Simulation summary

[PET-OMat-S (machine-learned potential)] LaAlO [P4/nmm], -1% biaxial strain in the (001) plane: elastic strain energy = 1.525 meV per atom, mean in-plane normal stress in the tension-positive convention = -1.098 GPa
[rVV10] Zr2Mo3Ni [R-3m]: enthalpy of formation = -0.1 eV/atom
[PET-OMat-S (machine-learned potential)] RbLiMoO4 [P63] (remark: doubtful: the cell is unstable against strain in DFT): elastic stiffness coefficient c44 = 3.89 GPa, Poisson's ratio (Voigt–Reuss–Hill average) = 0.341, longitudinal wave velocity of the polycrystalline aggregate = 3.206 km/s, transverse elastic wave velocity in the polycrystal = 1.574 km/s, Debye temperature (elastic) = 197.8 K
[TM] Hg3PbS2Se2 [Cmm2] (remark: doubtful: it includes the strain energy of another functional's geometry): enthalpy of formation = -0.2 eV/atom
[LDA] tetragonal BeHg2ZnTe4 [P-4m2] (remark: doubtful: the gap is so narrow that the bands may be inverted): hole effective mass m_h* harmonically averaged over directions = 0.064 mₑ
[PBEsol] Sn3VN [C2/m] (remark: doubtful: the cells may differ in a second way, such as a distortion that only some of them made, so their differences needn't come from the stated change): volume per atom = 21 Å³/atom
[HSE06+D3(BJ)] triclinic AlSH [P1]: theoretical electronic band gap = 2.8 eV
[r2SCAN+rVV10+SOC] tetragonal CaIr2In7 [I4/mmm]: enthalpy of formation = -0.3 eV/atom